Computed values

With HSE06 + Boltzmann transport with a constant mean free path, we obtain for the barium copper arsenide BaCu2As2 in I4/mmm, No. 139 (r2SCAN-relaxed structure) (remark: not checked against measurements) a transverse orbital magnetoresistance Δρ/ρ at Bλ = 100 T nm (averaged over three axes) of 1.1 %, a transverse orbital magnetoresistance Δρ/ρ at Bλ = 1000 T nm (averaged over three axes) of 32 %, a longitudinal orbital MR ratio [ρ(B) − ρ(0)]/ρ(0) at Bℓ = 100 T nm, three-axis mean of 0.34 % and a longitudinal orbital MR ratio [ρ(B) − ρ(0)]/ρ(0) at Bℓ = 1000 T nm, three-axis mean of 8.8 %.
With BEEF-vdW on rev-vdW-DF2 geometries, we obtain for an ordered monolayer of the phosphonic acid C6H7O3P (R-PO(OH)2 → RPO3H* + ½ H2, R = phenyl) on unmodified copper (111) (remark: not checked against measurements; a small difference, which magnifies errors) a ΔE_rxn per additional molecule for a coverage change from 3.64 to 4.55 nm⁻² (exothermic if negative) of -0.8 eV and a ΔE_rxn per additional molecule for a coverage change from 4.55 to 5.21 nm⁻² (exothermic if negative) of 3.9 eV.
With CCSD(T)//ωB97X-D3(BJ), we obtain for the gas-phase dissociation CuFCl → CuF + Cl (remark: not checked against measurements) a bond cleavage energy at 0 K of 2.84 eV.
With optB88-vdW//rev-vdW-DF2, we obtain for CHNC(CH3)NC* + O* -> CNC(CH3)NC* + OH* on Co (0001) (remark: not checked against measurements) a reaction energy for separately adsorbed reactants and products of -0.24 eV.
With LAK on r2SCAN geometries, we obtain for an O atom (bonded to 3 In and 1 Zn at 2.01 to 2.38 Å) in amorphous ternary oxide containing indium and zinc in a mole ratio of 1 to 1 (no defects, quench #2) (remark: such values missed their lab check; a learned potential made the glass) a nuclear quadrupole coupling constant C_Q of ¹⁷O of -3.67 MHz.
With r2SCAN, we obtain for a Zn atom (bonded to 4 O; 3.16 Å from the defect) at an O vacancy holding two H (charge 0; as two H on metals; the missing O was bonded to 2 Ga and 1 Zn; nearest metals Ga at 1.9 Å, Ga at 2.0 Å, Zn at 2.2 Å, Ga at 3.1 Å and Ga at 3.2 Å) in amorphous phase of In-Ga-Zn-O with 1:3:2 cation stoichiometry (remark: such values missed their lab check; a learned potential made the glass) a nuclear quadrupole coupling constant C_Q of ⁶⁷Zn of 24.6 MHz and an EFG asymmetry parameter η of 0.66.
With LAK on r2SCAN geometries, we obtain for an In atom (neighbours O at 2.10, 2.11, 2.21, 2.23, 2.36 and 2.46 Å; nearest metal Ga at 3.15 Å; 4.54 Å from the defect) at an O vacancy (charge +1; the missing O was bonded to 1 In and 2 Ga; nearest metals Ga at 1.7 Å, In at 2.1 Å, Ga at 2.5 Å, In at 3.1 Å and Ga at 3.6 Å) in amorphous ternary oxide containing indium and gallium in a mole ratio of 1 to 2 (remark: a learned potential made the glass; this form is never the stable one in HSE06) a s-orbital spin population in the atom's PAW sphere of 0.001 electrons, a p-electron spin moment of the atom within its PAW sphere of 0.000 electrons and a spin-up minus spin-down d occupation in the atom's PAW sphere of 0.000 electrons.
With LAK on r2SCAN geometries, we obtain for an O atom (bonded to 1 In and 2 Ga; 3.01 Å from the defect) at interstitial H (charge -1; as a hydroxyl; nearest metals Zn at 2.6 Å, In at 2.6 Å, In at 2.7 Å, Ga at 3.0 Å and In at 3.4 Å) in amorphous InGaZnO4 cooled from the melt at 270 K/ps (remark: such values missed their lab check; a learned potential made the glass; metals trap two of the electrons, and in HSE06 such forms are almost never as stable as charge +1) a nuclear quadrupole coupling constant C_Q of ¹⁷O of 4.71 MHz.
With r2SCAN-D4//ωB97X-D3(BJ), we obtain for gaseous Si(nPr)Cl2 (name: dichloro(propyl)silicon) (remark: this method's mean absolute error is over its lab check's limit) an EA (adiabatic) of 1.99 eV.
Calculations on an O atom (neighbours Ga at 1.88 Å (which has 5 O), Zn at 2.06 Å (4 O), Zn at 2.07 Å (4 O), In at 2.21 Å (6 O); H at 2.21 Å; 2.21 Å from the defect) at interstitial H (charge 0; as H on metal; nearest metals Zn at 1.8 Å, Zn at 1.9 Å, In at 2.0 Å, Zn at 2.4 Å and Ga at 3.2 Å) in amorphous phase of In-Ga-Zn-O with 2:1:1 cation stoichiometry with LAK on r2SCAN geometries (remark: a learned potential made the glass; this form is never the stable one in HSE06) yield a Fermi contact coupling A_iso of ¹⁷O of -48.5 MHz, a principal ¹⁷O HFCC (smallest in magnitude) of -30.7 MHz, a ¹⁷O hyperfine principal value (intermediate in magnitude) of -30.8 MHz and a largest-magnitude principal value of the ¹⁷O hyperfine tensor of -84.0 MHz.
With HSE06, we obtain for C replacing N (C_N) in α-trisilicon tetranitride in P31c, No. 159 (2a site, CN = 3 (Si), d_avg = 1.73 Å) (remark: the host's gap may be too narrow; not checked against measurements) a charge-state transition level (+/0) referenced to the VBM of 1.47 eV, a charge-state transition level (+/0) under the CBM of 4.66 eV, a charge-state transition level (0/-) referenced to the VBM of 2.54 eV and a charge-state transition level (0/-) under the CBM of 3.59 eV.
Calculations on the loss of one H atom from adsorbed CH3CH2CH2CH2 to the Ir(111) surface, leaving CH3CH2CHCH2* and H* with r2SCAN+rVV10//rev-vdW-DF2 (remark: the same calculation in rev-vdW-DF2 missed its lab check) yield an activation energy from the adsorbed reactant of 0.39 eV.